At the r2SCAN ΔSCF on r2SCAN+rVV10 geometries level, a surface Rh atom (bonded to H and 9 Rh; level with the adsorbate-free surface's top heavy atom; one of 4 alike) beside reacted Si2H6 (split into H2Si2 (on Rh) and 4 × H (on Rh)) on pristine rhodium (111) substrate (adsorbed at a surface density of 1.01 × 10¹⁴ per cm²) (remark: its lab check passed, but had no case like this; other products may be lower) shows a core-level Rh 3d5/2 binding energy (from the Fermi level, calibrated to one measured line) of 306.77 eV, a core-level Rh 3d5/2 binding-energy shift (relative to the substrate's own line) of -0.45 eV, an initial-state part of the Rh 3d5/2 shift (relative to the substrate's own line) of -0.47 eV and a final-state (screening) part of the Rh 3d5/2 shift (relative to the substrate's own line) of 0.02 eV.